F-43m GaAs containing 6.9×10²⁰ cm⁻³ of Ti_Ga defects (3.12% of Ga sites), periodic array of neutral dopants, at the undoped r2SCAN lattice, a competing form, site symmetry -43m / DFT-r2SCAN (remark: not checked against measurements) / energy with respect to the energetically favoured geometry of site symmetry -42m: 0.10 eV / mean nearest-neighbour distance of titanium: 2.499 angstrom / Ti off-centering distance: 0.00 angstrom / spin magnetic moment per dopant atom: 1 μB